Task: estimate the r2SCAN result for TaNiSi₃ (space group Cmmm).
Answer: density of states N(E) averaged over approximately EF ± 0.2 eV 0.446 states/eV per atom

Q: What does PET-OMat-S+D3(BJ) (machine-learned potential) give for MgAgScSe₃ (space group Cm) (remark: without LO-TO splitting)?
A: The highest phonon wavenumber at q = 0 (without LO–TO splitting) is 296 1/cm.

Q: What does r²SCAN+rVV10 give for LiLa₂FeO₆ (space group R3̄) (-1% biaxial strain in the (11-20) plane) (remark: not the ground state; doubtful)?
A: The hole effective mass (harmonic mean over directions) is 1.347 m_0.

Q: What does PET-OMat-S (machine-learned potential) give for YHfFe₂CGe₂ (space group Cm) (at 2.5 GPa)?
A: The V/N is 14.8 Å3/atom.

Q: What does r2SCAN give for BiAgSeTe (space group R3̄m)?
A: The calculated minimum direct band gap is 0.849 eV.

Task: estimate the HSE06 result for InGa₄P₃Sb₂ (space group Imm2) (+1.6% uniaxial strain along [001], other dimensions held).
Answer: calculated bandgap 0.67 eV

Q: What does WC give for VO (space group P63mc)?
A: The density of states N(E) averaged over approximately EF ± 0.4 eV is 1.042 states/eV per atom.

Q: What does PBEsol give for Hf₃Ni (space group I4/mmm)?
A: The E_f is 0.01 eV/atom.

Q: What does HSE06 give for TiTa₂C (space group Cmmm)?
A: The calculated bandgap is 0.00 eV.

Task: estimate the r2SCAN result for MnFe8Ni3 (space group Pmmm) (at 10 GPa).
Answer: density of states N(E) averaged over approximately EF ± 0.4 eV 0.635 states/eV per atom, spin polarization ratio near the Fermi energy -54.46 % and maximum local spin moment 3.412 μB

Q: What does r2SCAN give for IrSbP (space group P2₁/c) (+1.6% biaxial strain in the (001) plane, other dimensions held)?
A: The electron band mass is 0.46 m_0.

Q: What does WC give for Na₂CdSiSe₄ (space group I4̄2m)?
A: The E_f is -0.70 eV/atom.

Task: estimate the r2SCAN result for Ta₃Ni (space group Pm3̄n).
Answer: bulk elastic modulus 214 GPa

Task: estimate the PBEsol result for Sr₂RuMnO₆ (space group P4/mbm) (remark: doubtful).
Answer: E_f -2.14 eV/atom

Q: What does PBEsol+DMFT give for ScTiZr₆ (space group P6̄m2)?
A: The max. long-lived d moment (PM state) is 0.172 μB, the maximum equal-time d-shell moment is 1.636 μB and the quasi-particle mass in units of the bare band mass is 1.046.

Q: What does PBEsol give for B₄P₃As (space group P3m1) (+2.4% shear strain between [11-20] and [1-100])?
A: The calculated minimum direct band gap is 2.140 eV.